With rev-vdW-DF2, we obtain for the band of the antisymmetric C-H stretch of CH3 bonded to N (the higher in wavenumber of 2 such; 5 modes per cell) at the reacting site before the step O-Mo(NMe2)3* → O-MoH(NMe2)2* + MeN=CH2 (earlier: Mo(NMe2)4 binds at O-H and loses NMe2 as HNMe2) on (101) surface of α-cristobalite SiO₂ with 4.9 Q³ silanols/nm² (cell covering 1.6 square nanometres) (remark: such values missed their lab check in r2SCAN+rVV10) an intensity-weighted centroid of the harmonic frequencies of 3022 cm-1.